DFT results

1. Ge2Si2C in Imm2, #44, substitutional Al impurity at the Si site (AlSi) (site 1 of 4), 1 in 20: LDA electronic density of states near the Fermi level (within about 0.4 eV) 0.113 states/eV per atom
2. Ru2CoAl3 in P4/mmm, (101) surface, 13.9 Å film: HISS (remark: doubtful: the cells may be in different spin or electronic states, so their differences needn't come from the stated change) E_vac − EF 4.06 eV